- Au$_4$CaInY$_2$ (space group R$\bar{3}$m, #166): DFT (r2SCAN) stiffness matrix element C$_{11}$ 127 GPa, stiffness matrix element C$_{12}$ 71.1 GPa, stiffness matrix element C$_{13}$ 61.7 GPa, stiffness matrix element C$_{33}$ 125 GPa, stiffness matrix element C$_{44}$ 22.5 GPa, stiffness matrix element C$_{14}$ -1.2 GPa
- La6IrO12 (space group R-3): DFT (r2SCAN) oxygen 2p occupation number per atom 4.8, occupied O 2p band center relative to the valence band maximum -1.77 eV